According to r2SCAN+rVV10, polar orthorhombic (Pca21) HfO2 with Ce on 6.25% of the cation sites ((111)-oriented film at +1% epitaxial strain, biaxial, one Hf30Ce2O64 special quasirandom structure, uniform switching in which polar layers become spacers and vice versa) (remark: not checked against measurements; another path to the same state is lower) has a polarisation switching barrier of 76.9 meV per formula unit.
According to transition-state theory on HSE06-D3(BJ)//r2SCAN+rVV10, AsH3 adsorbed on bare Si(100) slab with buckled Si–Si dimers in p(2×2) periodicity (in-plane cell area 1.18 nm²) (remark: not checked against measurements) has an Arrhenius desorption activation energy of the intact molecule at 250 °C of 1.08 eV, a log10 k_des (k_des in s⁻¹) for desorption of the intact molecule at 150 °C of 2.7, a log10 k_des (k_des in s⁻¹) for desorption of the intact molecule at 250 °C of 5.1, a log10 k_des (k_des in s⁻¹) for desorption of the intact molecule at 350 °C of 6.8 and a log10 k_des (k_des in s⁻¹) for desorption of the intact molecule at 450 °C of 8.0.
At the harmonic transition-state theory on optB88-vdW//rev-vdW-DF2 level, AlHCl(ads) → AlH(ads) + Cl(ads) on NiAl(110) with mixed Al/Ni termination (remark: the same calculation in rev-vdW-DF2 missed its lab check on barriers; the saddle has no imaginary mode on a rigid slab) shows a log10 k_fwd (s⁻¹) at 200 °C of 6.1, a log10 k_fwd (s⁻¹) at 300 °C of 7.2, a log10 k_fwd (s⁻¹) at 400 °C of 8.0 and a base-10 logarithm of the per-site reverse rate constant in s⁻¹ at 300 °C and unit coverages of 12.3.
According to rev-vdW-DF2, an acac adlayer on Al/Sc-terminated Al3Sc(111) (2.03 nm² cell, acac: acetylacetonate) has a work function at an adsorbate density of 3.9 nm⁻² of 2.66 eV and a Bader net charge per adsorbed species (mean) at 3.9/nm² of -1.47 e.